formula, symmetry, functional, mean density of states in a window of roughly ±0.2 eV centred on EF [states/eV per atom], mean Fermi speed [10⁵ m/s], spin polarisation near the Fermi level [%], largest atomic spin magnetic moment [Bohr magnetons]
FeCo₂Pt, #119, BEEF-vdW, 0.881, 3.257, -65.05, 2.792